{"formula": "gallium(III) arsenide", "case": "sulfur–gallium defect pair (S_{As}–Ga_{As}), charge +1, spin 1, about Cs symmetry, nucleus: As with 4 Ga at 2.45 to 2.47 Å, 4.01 Å from the atom with the most spin, mean of 2 alike", "xc": "hybrid DFT (HSE06)", "remark": "the ground state is unsure; the isotropic part lacks core polarization; in a test radical the isotropic part was over 25% off the all-electron value", "⁷⁵As isotropic hyperfine coupling constant a_iso [MHz]": 15.2, "⁷⁵As dipolar hyperfine coupling A_dip (A∥ = A_iso + 2A_dip) [MHz]": 11.8}